harmonic transition-state theory on r²SCAN+rVV10//rev-vdW-DF2 gives CH3CH(CH3)OH* dissociation to CH3CH(CH2)OH* + H* at the (111) surface of rhodium (remark: the same calculation in rev-vdW-DF2 missed its lab check on barriers; the slab's lower magnetic state isn't used) a log10 of the forward rate constant in s⁻¹ at 200 °C of 6.9, a log10 of the forward rate constant in s⁻¹ at 300 °C of 7.8, a log10 of the forward rate constant in s⁻¹ at 400 °C of 8.5, a log10 of the reverse rate constant in s⁻¹ at 300 °C, per site at unit coverages of 6.8 and a log10 of the probability of reaction per surface impingement from the gas at 300 °C of -0.3.

harmonic transition-state theory on r²SCAN+rVV10//rev-vdW-DF2 gives Ru(cyclo[CCHCHCHCHCH])(chd)* → Ru(chd)* + cyclo[CCHCHCHCHCH]* on Ru(10-15) (chd: 1,3-cyclohexadiene) (remark: the same calculation in rev-vdW-DF2 missed its lab check on barriers) a log10 of the forward rate constant in s⁻¹ at 200 °C of -4.1, a log10 of the forward rate constant in s⁻¹ at 300 °C of -1.2, a log10 of the forward rate constant in s⁻¹ at 400 °C of 0.9 and a log10 of the reverse rate constant in s⁻¹ at 300 °C, per site at unit coverages of -4.6.

harmonic transition-state theory on rev-vdW-DF2 predicts that SiO* + * → O* + Si* on Mo(110), with * a surface site (remark: this method missed its lab check on barriers) has a log10 of the forward rate constant in s⁻¹ at 200 °C of 12.1, a log10 of the forward rate constant in s⁻¹ at 300 °C of 12.2, a log10 of the forward rate constant in s⁻¹ at 400 °C of 12.3, a log10 of the reverse rate constant in s⁻¹ at 300 °C, per site at unit coverages of 4.2 and a log10 of the probability of reaction per surface impingement from the gas at 300 °C of 0.0.